Simulation summary

compound, functional, remark, result
Mn single atom on freestanding graphene with a V_6 hole (one C6 ring removed) edged by 6 substitutional O atoms, rev-vdW-DF2 on r2SCAN+rVV10 geometries, not checked against measurements, energy barrier for passing through the monolayer from the landing site 1.07 eV
Cs single atom on a free-standing 1H-MoS2 monolayer with a single O-for-S substitution in the top S layer, HSE06+rVV10 on r2SCAN+rVV10 geometries, not checked against measurements, "E_b(top→bottom) through the sheet, referenced to the landing site 12.54 eV; permeation barrier through the sheet from the lower side, relative to the adsorption site where the atom lands 12.04 eV"